Zr<sub>2</sub>Hf<sub>2</sub>C<sub>3</sub>O (space group R-3m, rhombohedral), at a pressure of 5 GPa by SOGGA11 → density of states within about 0.2 eV of the Fermi energy 0.287 states/eV per atom
Zn<sub>2</sub>STe (space group R3m, rhombohedral) by r2SCAN → cell length a 4.073 angstrom, lattice parameter c 60.04 angstrom, calculated density 5.032 g/cm³, mean nearest-neighbour distance 2.430 angstrom
AlSb<sub>2</sub>Se (space group P-1, triclinic) by PBEsol → calculated density 5.462 g/cm³, mean nearest-neighbour distance 2.632 angstrom, cell length a 3.995 angstrom, unit-cell parameter b 6.992 angstrom, lattice parameter c 8.358 angstrom, average Al-site bond length (4 nearest neighbors) 2.561 angstrom
AuYO<sub>3</sub> (space group R-3c, rhombohedral) by PBEsol → reflectance (589 nm) 6.998 %, RI at 589 nm 1.547, Im(ñ) at 589 nm 0.408, RI at 193 nm 1.983, Im(ñ) at 193 nm 1.235
SnMgO<sub>2</sub> (space group Pmmn, orthorhombic) by PBEsol+D3 → calculated band gap E<sub>g</sub> 1.7 eV
ZrU<sub>2</sub> (space group P6/mmm, hexagonal) by PBEsol → mean atomic volume 20 Å^3/atom
MgHf2B6 (space group P6/mmm) by vdW-DF-cx → calculated band gap E<sub>g</sub> 0.0 eV
CrMg<sub>3</sub>O<sub>6</sub> (space group R3, rhombohedral) by RPA@r2SCAN → ΔE<sub>f</sub> -2.3 eV/atom
MoZr<sub>2</sub>Ge<sub>2</sub> (space group P4/mbm, tetragonal) by r2SCAN → mean atomic volume 18 Å^3/atom
N (space group P4<sub>2</sub>/mnm, tetragonal) by vdW-DF → mean atomic volume 20 Å^3/atom
PdCr<sub>2</sub>Te<sub>6</sub> (space group P-31m, trigonal), uniaxial strain ε = +1% along [11-20] by PBEsol+SOC → magnetization M 0.6 μ_B/atom
FeLiSe<sub>2</sub> (space group I4<sub>1</sub>/amd, tetragonal) by PBEsol → magnetization M 0.6 μ_B/atom
AlZnRh<sub>4</sub>Sc<sub>2</sub> (space group R-3m, rhombohedral), lattice fixed to that of Sc<sub>2</sub>Rh<sub>4</sub>ZnSn by LDA → calculated band gap E<sub>g</sub> 0.0 eV
Mg4CuGa (space group I422), at 8 GPa by LDA → mean atomic volume 16 Å^3/atom
AlCr<sub>2</sub> (space group P-3m1, trigonal), parallel spin configuration by OFR2 → magnetization M 0.0 μ_B/atom
SnLi<sub>4</sub>S<sub>4</sub> (space group I-42m, tetragonal) by WC → bulk modulus 19 GPa